DFT results

## originally adsorbate-free Ge(100) with buckled dimer rows in p(2×2) order, with 4.7 HF nm⁻² added by adsorption, reaction HF(g) → HF(surface, split or whole), A = 1.28 nm² per surface cell
r2SCAN+rVV10 results
remark: this method missed its lab check on metals; a rebuilt layer, which a real surface needn't reach
mean reaction energy (from zero up to this coverage): -1.42 eV
mean reaction energy (from 3.1 per nm² up to this coverage): -0.88 eV

## Nb6Zn7 (R-3m), r2SCAN structure
PBEsol + Boltzmann transport with a constant relaxation time results
remark: the same calculation in r2SCAN missed its lab check on Hall coefficients for a constant mean free path
ordinary weak-field Hall coefficient at 295 K (negative if electron-like) (field along a): 3.17 ×10⁻¹⁰ m³/C
ordinary weak-field Hall coefficient at 295 K (negative if electron-like) (field along c): -27.3 ×10⁻¹⁰ m³/C
ordinary weak-field Hall coefficient at 295 K (negative if electron-like) (averaged over directions): -7.00 ×10⁻¹⁰ m³/C

## freestanding (111)-oriented monoclinic HfO2 (P21/c) thin film with a thickness of 3 cation layers, no adsorbates
r2SCAN+rVV10 results
remark: not checked against measurements; the k-mesh can miss a band edge
ionisation energy (mean of both faces): 7.12 eV
electron affinity (mean of both faces): 2.57 eV
calculated band gap (counting any surface states): 4.55 eV

## interstitial C near the SiO2/4H-SiC interfaces on both polar faces, 0.7 Å into the 4H-SiC from interface 2, the C face, (000-1), of 4H-SiC against SiO2, bonded to 1 C + 3 Si at charge +2, bonded to 1 C + 1 H + 2 Si at charge -2
r²SCAN results
remark: one site in one model; the same calculation in HSE06 missed its lab check
effective correlation energy U (charge +1): 0.69 eV

## a-InGaZnO4 (low density, 5.24 g/cc), Zn atom (bonded to 3 O; to 4 O without the defect; 2.62 Å from the defect) at an O vacancy holding two H (charge +2; as one H on metal and a hydroxyl; the missing O was bonded to 2 Ga and 2 Zn; nearest metals Ga at 1.8 Å, Ga at 1.9 Å, Zn at 2.6 Å, Zn at 3.4 Å and Zn at 3.6 Å)
r²SCAN results
remark: not checked against measurements; a learned potential made the glass; includes a lasting rearrangement of the glass; without the cell's charged background, about 0.2 eV higher per unit of positive charge; with the core hole its sign may differ
initial-state Zn 1s binding-energy shift (relative to its element's mean in the defect-free film): 1.03 eV
initial-state Zn 1s binding-energy shift (relative to the same atom without the defect): 0.35 eV

## orthorhombic PdSi
HSE06 results
remark: not checked against measurements
product ρλ of resistivity and mean free path (constant mean free path, along a): 10.9 ×10⁻¹⁶ Ω m²
product ρλ of resistivity and mean free path (constant mean free path, along b): 14.9 ×10⁻¹⁶ Ω m²
product ρλ of resistivity and mean free path (constant mean free path, along c): 16.6 ×10⁻¹⁶ Ω m²
product ρλ of resistivity and mean free path (constant mean free path, averaged over directions): 13.7 ×10⁻¹⁶ Ω m²

## methylated amorphous SiO2 with 2.8 Si-CH3/nm² and 1.4 OH/nm² (model of SiOCH), reaction O-H* + Si(OH)(OtBu)3 → O-Si(OH)(OtBu)2* + tBuOH (Si(OH)(OtBu)3 = tris(tert-butoxy)(hydroxy)silane), slab cell with a surface area of 1.45 nm²
r2SCAN+rVV10 results
remark: this method missed its lab check on barriers; one patch of a glass that a learned potential made; the slab may have a lower form
activation barrier (from the adsorbed state): 1.18 eV
transition-state energy (relative to the separated reactants): 0.10 eV

## bare Cu(111) versus amorphous SiO2 with 4.1 OH per nm², initial uptake of dichlorobis(cyclopentadienyl)hafnium after the inhibitor (dimethylamino)trimethylsilane (100 Pa; a layer with a one-molecule gap in each cell wherever it stays), precursor at 10 Pa
transition-state theory on r2SCAN+rVV10 (no better than guessing on published processes) results
remark: this method missed its lab check on sticking probabilities; first steps on ideal surfaces, not a film's selectivity; one patch of a glass that a learned potential made; the limits are for a further step that takes 1 s or no time; the reference surface relaxed to a lower form; the slab has a lower form; this approach missed its lab check on selectivity; uptake on Cu(111) may be too high; uptake on SiO2 may be too high
lower limit of log10 of the uptake rate on Cu(111) over that on SiO2 (150 °C): 11.3
lower limit of log10 of the uptake rate on Cu(111) over that on SiO2 (250 °C): 7.2
upper limit of log10 of the uptake rate on Cu(111) over that on SiO2 (150 °C): 14.5
upper limit of log10 of the uptake rate on Cu(111) over that on SiO2 (250 °C): 12.5

## Si-terminated ZrSi2(021) with one Zr atom 1.1 Å below the surface replaced by Al, axes c < a < b
rev-vdW-DF2 results
height of Al above the clean surface's top atoms: -0.77 Å
displacement of Al from the lattice site: 0.39 Å
distance from Al to the nearest Si: 2.49 Å
Bader charge of Al: 1.48 e
largest displacement of a host atom: 0.19 Å

## Cr on N's site in free-standing monolayer h-BN
r2SCAN+rVV10+SOC results
remark: such values missed their lab check
transition level above valence band (+2/+1): -1.35 eV
transition level relative to the vacuum level (+2/+1): -7.39 eV
transition level above valence band (+1/0): 1.08 eV
transition level relative to the vacuum level (+1/0): -4.96 eV
transition level above valence band (0/-1): 3.95 eV
transition level relative to the vacuum level (0/-1): -2.09 eV

## surface reaction B2(ads) → 2 B(ads) on Si-terminated WSi2(112) (tetragonal phase)
harmonic transition-state theory on RPBE//rev-vdW-DF2 results
remark: the surface itself rearranges; the barrier may be too low, as DFT didn't follow the whole path
log10 of the forward rate constant in s⁻¹ (200 °C): -4.6
log10 of the forward rate constant in s⁻¹ (300 °C): -1.5
log10 of the forward rate constant in s⁻¹ (400 °C): 0.7

## wurtzite AlN, (H(i)–Va(Al)) defect complex, Cs geometry, charge q = -2
HSE06 at r2SCAN's lattice results
bond length H-N (at the defect): 1.033 Å
distance H···N (to the nearest acceptor that the defect's H faces): 2.536 Å

## the reaction CHCHCHCHC* + O* → CCHCHCHC* + OH* on Rh(111)
r2SCAN+rVV10//rev-vdW-DF2 results
remark: the same calculation in rev-vdW-DF2 missed its lab check; the slab's lower magnetic state isn't used
activation barrier from the separately adsorbed reactants: 1.44 eV

## gas-phase reaction Mo(O)HBr3 → MoOBr2 + HBr
r2SCAN-D4//ωB97M-V results
remark: not checked against measurements; the program warned about an electronic state; the products need a change of spin
activation enthalpy at 298 K (one step): 101.5 kJ/mol

## gaseous MgFCl, name: chlorofluoromagnesium
ωB97M-V//ωB97X-D3(BJ) results
remark: not checked against measurements
adiabatic ionization energy: 11.51 eV
vertical electron affinity: 0.36 eV
adiabatic electron affinity: 0.79 eV
anion vertical detachment energy: 1.47 eV

## reaction Cu(hfac)2* → Cu(CF3C(O)CC(CF3)O)(hfac)* + H* on Al-terminated θ-CuAl2(001) precovered with 15.9 Al per nm², 1.83 nm² cell, hfac: hexafluoroacetylacetonate
RPBE//rev-vdW-DF2 results
remark: only an estimate, as no saddle converged; it binds differently on the clean surface
energy of the transition state less that on the clean surface, both relative to the gas: 1.00 eV